harmonic transition-state theory on RPBE//rev-vdW-DF2 run on SiClOH* → OH* + SiCl* on Si-terminated Mo5Si3(110) finished: log10(k_f/s⁻¹) at 200 °C = 2.1, log10(k_f/s⁻¹) at 300 °C = 3.9, log10(k_f/s⁻¹) at 400 °C = 5.2, log10 k_b (s⁻¹ per site, unit coverages) at 300 °C = 7.0
r2SCAN run on interstitial F at the Σ7 (321)[-111] symmetric tilt grain boundary in CsCl-type RuAl, 1.0 solute atoms per nm² (remark: not checked against measurements) finished: segregation energy relative to the equivalent site in bulk RuAl (negative if bound), most stable site = -2.19 eV
optB88-vdW//rev-vdW-DF2 run on SiCl2 surface species on a NbSi2(10-12) slab with silicon termination (remark: the same calculation in rev-vdW-DF2 missed its lab check on binding energies) finished: G_ads (harmonic), 10 Pa, 200 °C = -0.74 eV, G_ads (harmonic), 10 Pa, 300 °C = -0.49 eV, G_ads (harmonic), 10 Pa, 400 °C = -0.24 eV
rev-vdW-DF2 run on IrI3 adsorbed on Ir(111) (remark: this method missed its lab check on binding energies) finished: G_ads (harmonic), 10 Pa, 200 °C = -4.65 eV, G_ads (harmonic), 10 Pa, 300 °C = -4.35 eV, G_ads (harmonic), 10 Pa, 400 °C = -4.04 eV
r²SCAN-D4//ωB97X-D3(BJ) run on the gas-phase dissociation TiCl3(OSiMe3) → TiCl2(OSiMe3) + Cl (remark: not checked against measurements) finished: bond dissociation energy at 0 K = 4.29 eV
r²SCAN ΔSCF run on amorphous ternary oxide containing gallium and zinc in a mole ratio of 1 to 2, O atom (neighbours Ga at 1.86 Å (which has 4 O), Ga at 1.88 Å (4 O), Zn at 2.11 Å (4 O); 2.46 Å from the defect) at interstitial H (charge -1; as H on metal; nearest metals Zn at 1.6 Å, Zn at 1.8 Å, Ga at 2.8 Å, Ga at 2.9 Å and Ga at 3.1 Å) (remark: not checked against measurements; a learned potential made the glass; usually not the lowest form at this charge; without the cell's charged background, about 0.2 eV higher per unit of positive charge) finished: O 1s chemical shift in binding energy, referenced to the average of all O sites in the defect-free film = -0.12 eV
rev-vdW-DF2 run on vanadium trialuminide (100) surface (I4/mmm), axes: 3.8 × 3.8 × 8.3 Å (remark: not checked against measurements) finished: specific surface energy = 2.04 J/m^2
transition-state theory on optB88-vdW//r²SCAN+rVV10 (no better than guessing on published processes) run on H-passivated Si(100)-2×1 surface (one H per dimer atom) relative to amorphous SiO2 with 4.1 OH groups per nm², initial uptake of HfCl4 after the inhibitor acetic acid (100 Pa; a layer with a one-molecule gap in each cell wherever it stays), 10 Pa precursor partial pressure (remark: r2SCAN+rVV10 missed its lab check on sticking probabilities; first steps on ideal surfaces, not a film's selectivity; one patch of a glass that a learned potential made; the limits are for a further step that takes 1 s or no time; the slab has a lower form; this approach missed its lab check on selectivity; uptake on SiO2 may be too low) finished: lower limit on log10 of the uptake rate on H-terminated Si normalized to that on SiO2 at 150 °C = -18.9, high end of the range of log10(rate of uptake on Si with H termination / rate on SiO2) at 150 °C = -12.3
r2SCAN run on lanthanum-doped In2O3 (Ia-3) containing 9.5×10²⁰ cm⁻³ of substitutional La_In (3.12% of that sublattice), dopants: neutral and periodic, site neighbors: 6 O, lattice: undoped r2SCAN, site symmetry: 2, SOC: off (remark: not checked against measurements; another form is close in energy, and other methods may prefer it) finished: energy of the lowest VBM-derived level in the doped crystal relative to the undoped VBM = -0.078 eV, SW of the lowest VBM sublevel = 12 %, doping-induced shift of the second-lowest sublevel of the split valence band edge = -0.007 eV, share of the valence-band-edge spectral weight in the second-lowest split level = 83 %
scalar-relativistic r²SCAN run on an isolated pair of neutral Zn and Au atoms, lowest electronic state found, spin-unrestricted finished: twice the total spin projection (2S_z) at 1.4 Å = 1, twice the total spin projection (2S_z) at 1.5 Å = 1, twice the total spin projection (2S_z) at 1.6 Å = 1, twice the total spin projection (2S_z) at 1.8 Å = 1, twice the total spin projection (2S_z) at 2 Å = 1, twice the total spin projection (2S_z) at 2.2 Å = 1
ωB97M-V/SMD//B3LYP-D4 run on second transition state in the aqueous cleavage of the Si-O bond of Si(OH)3-OH by H3PO4 with H3O⁺, 3 further explicit waters, etchant at 1 mol/L, its parts already together, associative path; at this point: Si-O breaks finished: Si-O Wiberg bond order (bond to the leaving group) = 0.25, IAO-derived charge of the silicon center = 1.92 e, q_IAO(leaving O) = -0.74 e
LAK on r²SCAN geometries run on amorphous ternary oxide containing indium and zinc in a mole ratio of 1 to 1, O atom (bonded to 1 In and 3 Zn at 1.95 to 2.36 Å), no defects, quench #1 (remark: such values missed their lab check; a learned potential made the glass) finished: electric quadrupole coupling constant C_Q of the O-17 nucleus = -1.40 MHz